r2SCAN+SOC run on V2Al3 (#12) finished: average volume per atom = 14.3 Å^3/atom